Compound & Case & Functional & Remark & Thermochemical threshold energy at 0 K [eV] \\
\hline
gas-phase dissociative electron attachment e⁻ + PtCp(OH) → PtCp + OH⁻ & - & CCSD(T)//ωB97X-D3(BJ) & not checked against measurements & 2.18 \\
dissociative electron ionisation of an isolated SeH(NiPr2) molecule giving neutral Se(NiPr2), H⁺ and 2 outgoing electrons & - & PBE0-D3(BJ)//ωB97X-D3(BJ) & not checked against measurements & 16.14 \\
gas-phase dissociative electron attachment e⁻ + SiCl(NMe2)2 → Si(NMe2)2 + Cl⁻ & - & CCSD(T)//ωB97X-D3(BJ) & not checked against measurements & -0.69 \\
gas-phase ion-pair formation e⁻ + NbCl4(OiPr) → NbCl3(OiPr)⁺ + Cl⁻ + e⁻ & - & ωB97M-V//ωB97X-D3(BJ) & not checked against measurements & 6.45 \\
gas-phase dissociative electron attachment e⁻ + Sn(MeCp)2 → Sn(MeCp) + MeCp⁻ & - & B2GP-PLYP-D3(BJ)//ωB97X-D3(BJ) & not checked against measurements & 1.21 \\
the gas-phase dissociative electron attachment e⁻ + La(NH2)(OEt)2 → La(OEt)2⁻ + NH2 & - & r²SCAN-D4//ωB97X-D3(BJ) & not checked against measurements & 3.17 \\
the gas-phase dissociative electron attachment e⁻ + WOCl4(py) → WOCl4⁻ + pyridine & py: pyridine & B2GP-PLYP-D3(BJ)//ωB97X-D3(BJ) & not checked against measurements & -2.33 \\
gas-phase dissociative ionization e⁻ + GaMe3(py) → GaMe3 + pyridine⁺ + 2 e⁻ & py: pyridine & PBE0-D3(BJ)//ωB97X-D3(BJ) & not checked against measurements & 9.71 \\
gas-phase dissociative electron attachment e⁻ + V(NtBu)I3 → V(NtBu)I2⁻ + I & - & r²SCAN-D4//ωB97X-D3(BJ) & not checked against measurements; the double hybrid and the other functionals disagree & 0.15 \\
gas-phase dissociative ionization e⁻ + BMe3(SMe2) → BMe3 + Me2S⁺ + 2 e⁻ & - & PBE0-D3(BJ)//ωB97X-D3(BJ) & not checked against measurements & 8.81 \\
gas-phase dissociative ionization e⁻ + In(NH2)(NHtBu)2 → In(NHtBu)2⁺ + NH2 + 2 e⁻ & - & PBE0-D3(BJ)//ωB97X-D3(BJ) & not checked against measurements & 8.81 \\
gas-phase dissociative ionization e⁻ + NbPhF4 → NbPhF3 + F⁺ + 2 e⁻ & - & PBE0-D3(BJ)//ωB97X-D3(BJ) & not checked against measurements & 22.67 \\
gas-phase dissociative electron attachment e⁻ + RhCp(CO)(NCMe) → RhCp(NCMe)⁻ + CO & NCMe: acetonitrile & B2GP-PLYP-D3(BJ)//ωB97X-D3(BJ) & not checked against measurements & 0.88 \\
gas-phase DEA pathway from P(NCO)3 to the fragment anion NCO⁻ and its neutral counterpart P(NCO)2 & - & CCSD(T)//ωB97X-D3(BJ) & not checked against measurements & 0.10 \\
gas-phase dissociative electron attachment e⁻ + ZrCl3(hfac) → ZrCl3⁻ + hfac & hfac: hexafluoroacetylacetonato & r²SCAN-D4//ωB97X-D3(BJ) & not checked against measurements; a ground state's spin is unsure & 3.77 \\
gas-phase dissociative electron attachment e⁻ + SiCl(NMe2)2 → SiCl(NMe2)⁻ + NMe2 & - & CCSD(T)//ωB97X-D3(BJ) & not checked against measurements & 1.75 \\
the gas-phase dissociative ionization e⁻ + As(OEt)3 → As(OEt)2 + OEt⁺ (rearranged) + 2 e⁻ & - & CCSD(T)//ωB97X-D3(BJ) & not checked against measurements & 9.75 \\
gas-phase ion-pair formation e⁻ + Se(NH2)(NEt2) → Se(NH2)⁻ + NEt2⁺ (rearranged) + e⁻ & - & CCSD(T)//ωB97X-D3(BJ) & not checked against measurements & 5.72 \\
gas-phase dissociative ionization e⁻ + W(CO)4(py) → W(CO)3(py) + CO⁺ + 2 e⁻ & py: pyridine & r²SCAN-D4//ωB97X-D3(BJ) & not checked against measurements & 15.84 \\
the gas-phase dissociative electron attachment e⁻ + MoO2H(iPr-amd) → MoO2H + iPr-amd⁻ & iPr-amd: N,N'-diisopropylacetamidinato & PBE0-D3(BJ)//ωB97X-D3(BJ) & not checked against measurements & 2.82 \\
gas-phase dissociative electron attachment e⁻ + CoF(iPr-amd) → CoF⁻ + iPr-amd & iPr-amd: N,N'-diisopropylacetamidinato & PBE0-D3(BJ)//ωB97X-D3(BJ) & not checked against measurements & 2.56 \\
reaction MoF5(NiPr2)(g) + e⁻ → MoF5⁺(g) + NiPr2(g) + 2e⁻ & - & ωB97M-V//ωB97X-D3(BJ) & not checked against measurements & 12.03 \\
gas-phase dissociative ionization e⁻ + GaCl2(hmds) → GaCl(hmds) + Cl⁺ + 2 e⁻ & hmds: bis(trimethylsilyl)amido & ωB97M-V//ωB97X-D3(BJ) & not checked against measurements & 17.30 \\
gas-phase dissociative ionization e⁻ + Sn(Me-amd)2 → Sn(Me-amd)⁺ + Me-amd + 2 e⁻ & Me-amd: N,N'-dimethylacetamidinato & r²SCAN-D4//ωB97X-D3(BJ) & not checked against measurements & 8.69 \\